Calculations on N$_2$NdPr (No. 166) with r2SCAN meta-GGA yield an electron effective mass of 0.11 m_0.